Calculated properties

When Nb substituting for Hf paired with the H interstitial in monoclinic HfO₂ is calculated with HSE06, the net spin magnetic moment ms at defect charge +2 is 0 μ_B, the net spin magnetic moment ms at defect charge +1 is 1 μ_B, the net spin magnetic moment ms at defect charge 0 is 0 μ_B, the net spin magnetic moment ms at defect charge -1 is 1 μ_B and the net spin magnetic moment ms at defect charge -2 is 2 μ_B.